First-principles data

Q: What does PBEsol give for gamma-Si3N4 (Fd-3m)?
A: The mass density is 4.010 g/cm³, the average nearest-neighbor distance is 1.807 Å, the length of lattice vector a is 7.746 Å and the shortest distance between silicon and a neighbouring atom is 1.777 Å.
Experimentally, it has a density of 3.93 g/cm³ (γ, powder, X-ray density, X-ray diffraction) and a = 7.734 Å (γ (cubic spinel), synchrotron radiation).

Task: estimate the r²SCAN result for In4N2PSb (Cm) (+2% biaxial strain in the (001) plane).
Answer: volume per atom 22.5 Å^3/atom

Task: estimate the r²SCAN result for Al6P2NAs3 (P31m) (remark: doubtful: it includes the strain energy of another functional's geometry).
Answer: formation energy -0.71 eV per atom

Q: What does PBE+SOC give for WGe2 (I4/mmm) (+1.5% uniaxial strain parallel to [001])?
A: The density of states within about 0.2 eV of the Fermi energy is 0.303 states/eV per atom and the avg. Fermi velocity v_F is 4.645 10⁵ m/s.

Q: What does PBE+D3(BJ) give for ZrReS4 (P-6m2) (+0.5% biaxial strain parallel to (0001))?
A: The out-of-plane strain ε_⊥ for the (0001) orientation is -0.081 %.

Q: What does PBE give for GaInO3 (Cm)?
A: The formation energy is -1.62 eV per atom.

Q: What does LDA give for Sn2SiC (P-6m2)?
A: The formation energy is 1.48 eV per atom.

Q: What does PBEsol give for a two-dimensional crystal of BiCl3 (biaxial strain ε_∥ = +2.4%)?
A: The calculated band gap is 3.24 eV.

Task: estimate the PBE+U result for Cu2GaScO4 (P-3m1) (in the Cu2GaAlO4 lattice).
Answer: calculated lowest direct bandgap 2.443 eV

Task: estimate the MACE-MPA-0 (machine-learned potential) result for Zr2N (P4_2/mnm).
Answer: volume per atom 16.3 Å^3/atom

Task: estimate the PBE+D3(BJ) result for Ge2S2TeSe (P3m1).
Answer: mass density 5.319 g/cm³, average nearest-neighbor distance 2.547 Å, length of lattice vector a 3.493 Å, unit-cell edge length c 24.57 Å and mean Ge-site bond distance (CN = 6) 2.600 Å

Q: What does PET-OMat-S (machine-learned potential) give for In2GaAl2As5 (Imm2)?
A: The formation energy is -0.34 eV per atom.